compound  space group  system  theory  remark  result
wurtzite Al$_{0.792}$Sc$_{0.208}$N, 180° domain wall, (11$\bar{2}$0) wall plane  -  armchair 180° wall, one random site decoration, 240 sites  r2SCAN on r2SCAN+rVV10 geometries  not checked against measurements  wall energy 247 mJ/m²; mean domain-wall motion barrier (rigid planar wall, one step) 221 mJ/m²
the aqueous cleavage of the Si-N bond of SiF3-N(SiH3)2 (a cluster model of silicon nitride) by HO2⁻ (keeping its O-O bond)  -  3 further explicit waters, etchant at 1 mol/L, associative path  ωB97M-V/C-PCM//B3LYP-D4  this method missed its lab check; the change with temperature is unreliable; ωB97M-V's Si-N barriers are far below those from measured etch rates  log10 of the per-bond transition state theory rate in s⁻¹ at 80 °C in 1 M etchant 0.9
monoclinic HfO2  P21/c  Nb on Hf's site, charge +1  DFT-r2SCAN  -  Nb displacement from the ideal lattice site 0.04 Å
the gas-phase dissociation SnMe3(OPh) → SnMe3 + OPh  -  -  B2GP-PLYP-D3(BJ)//ωB97X-D3(BJ)  not checked against measurements; spin-contaminated  0 K bond dissociation energy 3.17 eV
aqueous conversion of [Ga(C2H3N3)(OH)(H2O)4]²⁺ (octahedral, singlet, ligand bound by 1 ring N, protonated at ring N) to [Ga(C2H3N3)(OH)(H2O)3]²⁺ (trigonal bipyramidal, singlet, ligand bound by 1 ring N, protonated at ring N)  -  balanced by liquid water; ligand, in any protonation state: 1,2,3-triazole  ωB97M-V/SMD//B3LYP-D4 with no outer waters  not checked against measurements  standard ΔG at 25 °C 17.1 kJ/mol
hydrolytic cleavage in water, aided by HF, of the silicon–fluorine bond of fluorinated SiO$_2$ modeled as a Si(OSiH$_3$)$_2$(OH)–F cluster  -  explicit solvation by 3 further H2O, 1 mol dm⁻³ etchant, by an associative mechanism  ωB97M-V/C-PCM//B3LYP-D4  this method missed its lab check; in ωB97M-V/SMD it lies below a neighboring minimum, so is no barrier from that side  Gibbs energy ΔG of transition state 2 (transfer of hydrogen) relative to the infinitely separated reactants at 25 °C 63.1 kJ/mol
beta-Ga$_2$O$_3$  -  Sc$_\text{Ga}$, Ga(oct) site, charge state 0, [defect] = 1 × 10²⁰ cm⁻³, 300 K, Boltzmann transport in the RTA  PBEsol (partly with r2SCAN force constants) + T-matrix and Boltzmann transport  the same calculation in r2SCAN missed its lab check  50% accumulation frequency of the lattice thermal conductivity 2.2 THz; phonon MFP at 50% thermal conductivity accumulation 70 nm
polar orthorhombic (Pca21) HfO$_2$ with Mg on 3.12% of the cation sites and compensating vacancies on 1.56% of the O sites  -  ε$_{biax}$ = +3%, (111) film, one Hf$_{31}$MgO$_{63}$ SQS, monodomain, axes: 1 long, 3 along P (P = 0 in fluorite)  DFT-PBEsol  not checked against measurements  elastic modulus C11 207 GPa; elastic modulus C22 350 GPa; elastic modulus C33 356 GPa; elastic modulus C23 100 GPa; elastic modulus C13 46 GPa; elastic modulus C12 69 GPa
fluorine adatom on the clean GaSb (110) surface  -  adsorbate density 0.63 nm^-2  r2SCAN+rVV10  a self-trapped state could be lower; the gap nearly closes, so it's sensitive to the cell and method  non-local van der Waals contribution to the adsorption energy -0.04 eV; ΔZPE_ads 0.05 eV; highest-frequency harmonic mode of the adsorbate 596 cm-1
L12 Ni$_3$Si  -  (111) single crystal, in-plane transport perpendicular to [10$\bar{1}$], fully diffuse surface scattering (p = 0)  r2SCAN + a Boltzmann size-effect model  not checked against measurements; its bulk resistivity comes from a calculation that missed its lab check  295 K resistivity of a square nanowire, 5 nm × 5 nm cross-section 91.3 μΩ-cm; 295 K resistivity of a square nanowire, 10 nm × 10 nm cross-section 62.9 μΩ-cm; 295 K resistivity of a square nanowire, 20 nm × 20 nm cross-section 48.7 μΩ-cm
the gas-phase dissociative electron attachment e⁻ + SnHBr3 → SnBr3⁻ + H  -  -  B2GP-PLYP-D3(BJ)//ωB97X-D3(BJ)  not checked against measurements  reaction threshold energy from thermochemistry at 0 K -1.34 eV
w-Al$_{0.75}$Sc$_{0.25}$N with 12.5% O on the anion sublattice and 4.17% compensating vacancies on the cation sublattice  -  stress-free, Al$_{34}$Sc$_{12}$N$_{42}$O$_6$ SQS supercell, one configuration, monodomain  DFT-HSE06  the same calculation in r2SCAN+rVV10 missed its lab check  piezoelectric strain constant d$_{33}$ 13.2 pm/V; piezoelectric strain constant d$_{31}$ -4.7 pm/V; piezoelectric strain constant d$_{15}$ -2.3 pm/V; thin-film piezoelectric coefficient d33,f along c, substrate-clamped 8.48 pm/V
Nb4NiSi  P4/mcc  r2SCAN structure  DFT-r2SCAN  -  average Fermi velocity 2.42 ×10⁵ m/s
wurtzite AlN  -  interstitial chlorine diffusion, path: the lowest for long-range travel, charge +1  DFT-PBEsol  not checked against measurements  barrier height for migration 1.37 eV; migration volume (positive if pressure raises the barrier) 1.7 Å^3; slope of migration energy vs. tensile biaxial strain in the (001) plane -239 meV/%; (∂E$_m$/∂ε)_min over orientations, uniaxial stress along [100], tension positive -111 meV/%; largest (most positive) strain coefficient of the migration energy among orientations, under uniaxial tension along [100] -29 meV/%
amorphous Al$_2$O$_3$ with 7.2×10¹⁴ OH/cm²  -  reaction O-H* + MoO2Cl2 → O-MoO2Cl* + HCl at a full inhibitor layer of iodoethane (bound by EtI + H* → C2H5* + HI; 4.5 per nm²), slab cell with a surface area of 1.11 nm²  rev-vdW-DF2//r2SCAN+rVV10  not checked against measurements; one patch of a glass that a learned potential made; the separated products may be too high; the slab has a lower form  ΔE, separated reactants → separated products -0.30 eV
bromellite (BeO)  -  Si$_\text{O}$  G₀W₀@r2SCAN + r2SCAN relaxation energies  the host's gap may be too narrow; not converged with the cell's size; not checked against measurements  transition level ε(-2/-1) measured from the VBM 7.56 eV
the gas-phase dissociative electron attachment e⁻ + BBrI2 → BI2 + Br⁻  -  -  CCSD(T)//ωB97X-D3(BJ)  not checked against measurements  reaction threshold energy from thermochemistry at 0 K 0.83 eV
polar orthorhombic (Pca21) HfO$_2$ with Dy on 18.8% of the cation sites and compensating vacancies on 4.69% of the O sites  -  fully relaxed Hf$_{26}$Dy$_6$O$_{61}$ supercell, one special quasi-random structure  r2SCAN+rVV10  not checked against measurements; the polar phase is strongly distorted  polycrystalline bulk modulus in the Hill approximation 216 GPa; shear modulus (Voigt–Reuss–Hill average) 93 GPa
CH$_2$NH$_2$ on the Al/Sc-terminated (111) surface of Al$_3$Sc  -  -  rev-vdW-DF2  -  smallest bond length between C of the adsorbate and Al of the surface 2.16 Å; smallest bond length between C of the adsorbate and Sc of the surface 2.65 Å; smallest bond length between N of the adsorbate and Sc of the surface 2.23 Å; intra-adsorbate C–H bond length 1.10 Å; intra-adsorbate C–N bond length 1.49 Å; intra-adsorbate N–H bond length 1.02 Å
isolated neutral Al–P atom pair  -  lowest state found, head-on (180° c.m. scattering), c.m. energies  scalar-relativistic ωB97M-V  not checked against measurements  distance of closest approach at 1000 eV 0.3912 Å; distance of closest approach at 3000 eV 0.2381 Å
the gas-phase dissociative electron attachment e⁻ + TaPhF4 → TaF4 + Ph⁻  -  -  B2GP-PLYP-D3(BJ)//ωB97X-D3(BJ)  not checked against measurements  reaction threshold energy from thermochemistry at 0 K 2.62 eV
Ti at the coincidence interface of Ru(0001) with Ti(0001)  -  one solute atom per 1.01 nm², matched at 16:13 surface cells, rotated by 13.9°, Ti strained by 2.2% and 2.2%  DFT-r2SCAN  this method missed its lab check; an idealized interface, with no sites tried inside the Ti; the conductor would break within itself first  Rice-Wang embrittlement energy per solute atom, signed negative for embrittlers and positive for cohesion enhancers, solute ending up on the Ti fracture surface 2.15 eV; change in work of separation per unit area (solute on the Ti fracture surface) 0.34 J/m²
zinc-blende Ge$_{0.5}$Si$_{0.5}$  F$\bar{4}$3m  P$_\text{Si}$, ordered model, q = +1, n$_{def}$ = 1×10²⁰ cm⁻³, T = 300 K, BTE-RTA without phonon-carrier scattering  HSE06 (partly with r2SCAN force constants) + T-matrix and Boltzmann transport  the same calculation in r2SCAN missed its lab check on dopants that give free carriers; the real, disordered material conducts heat much less well  50% accumulation frequency of the lattice thermal conductivity 2.0 THz; phonon MFP at 50% thermal conductivity accumulation 930 nm
gas-phase DEA channel SnCl$_3$(OAc) + e⁻ → SnCl$_3$ + OAc⁻  -  -  ωB97M-V//ωB97X-D3(BJ)  not checked against measurements  reaction threshold energy from thermochemistry at 0 K 0.45 eV
electron-attachment-induced cleavage of vapor-phase C$_2$HF into neutral C$_2$F and the atomic hydrogen anion  -  parent molecule: fluoroacetylene  ωB97M-V//ωB97X-D3(BJ)  not checked against measurements  reaction threshold energy from thermochemistry at 0 K 4.89 eV
SiO2 on the polar faces of 4H-SiC  -  C atom (bonded to 1 H at 1.08 Å and 3 Si at 1.86 to 1.88 Å; bonded to the added H; 3.9 Å into the 4H-SiC from the interface at the Si face (0001) of 4H-SiC) (the higher in binding energy of 2 such) at a Si vacancy with added 4 H (charge 0; 3.2 Å into the 4H-SiC from the interface at the Si face (0001) of 4H-SiC) in a stack  HSE06 ΔSCF  atoms' shifts narrowly missed their lab check; one small model of the interface  C 1s core-level shift relative to the same atom in the defect-free structure 0.04 eV
Ni2Si  Pnma  0.2 at.% excess Si  r2SCAN + transition-state theory with r2SCAN vibrations  this method missed its lab check on diffusion in compounds; a lower path may exist  local Arrhenius slope −k$_B$ ∂ln D/∂(1/T) at 300 °C for net-transport, non-tracer D of Si along c 1.11 eV; log10 D_Si (cm²/s) at 100 °C, ∥ c, net transport, not tracer -23.6; log10 D_Si (cm²/s) at 300 °C, ∥ c, net transport, not tracer -17.8; log10 D_Si (cm²/s) at 400 °C, ∥ c, net transport, not tracer -16.4; D$_0$ of Si for net transport (not tracer), ∥ c 1e-08 cm²/s; activation volume for net-transport (non-tracer) diffusion of Si along the c axis -0.79 atomic volumes
isolated neutral As–W atom pair  -  lowest potential curve found, separated-atom asymptote set to zero  scalar-relativistic PBE0  not checked against measurements  pair potential V(r) at r = 0.8 Å 487.6 eV; pair potential V(r) at r = 0.9 Å 298.1 eV
clean (110)-oriented NiAl surface  -  F atom (bonded to C; one of 3 alike) of intact adsorbed CF3COOH, 1.08 nm⁻² coverage  r2SCAN+rVV10  -  bond distance R(F–C) 1.34 Å; Δz above the uppermost heavy atom of the adsorbate-free surface 2.9 Å
cubic InP  F$\bar{4}$3m  Ti$_\text{In}$, q = +1, n$_{def}$ = 1 × 10²⁰ cm⁻³, no scattering by free carriers  r2SCAN + T-matrix and Boltzmann transport  this method missed its lab check on dopants that give free carriers  average mass-only phonon-defect scattering rate at 0.5 THz 0.017 ns⁻¹; average mass-only phonon-defect scattering rate at 1 THz 0.32 ns⁻¹; average mass-only phonon-defect scattering rate at 1.5 THz 2.4 ns⁻¹; average mass-only phonon-defect scattering rate at 2 THz 14 ns⁻¹; average mass-only phonon-defect scattering rate at 3 THz 64 ns⁻¹
a-HfO$_2$/a-InGaZn$_4$O$_7$ interface with a nearby oxygen vacancy  -  1.8 Å into the amorphous InGaZn4O7 from interface 1, total charge +1, reaction: H in the O vacancy → the vacancy + H on a nearby anion  r2SCAN + harmonic transition-state theory  one path at one site in one model; only H's modes are counted; no tunnelling; not checked against measurements  hydrogen-to-deuterium isotope effect on the forward reaction rate at 125 °C 2.0; hydrogen-to-deuterium isotope effect on the forward reaction rate at 400 °C 1.6
clean Si0.75Ge0.25(001)-2×1  -  band of the Ge-H stretch of GeH3 bonded to Si (one mode per cell) at the reacting site after the step GeH4(g) → GeH3* + H* (at the two atoms of one dimer (bare Si and bare Si)), A$_{cell}$ = 2.4 nm²  rev-vdW-DF2  the product may have lower forms  mean bond length ⟨r⟩ of the stretching bonds 1.542 Å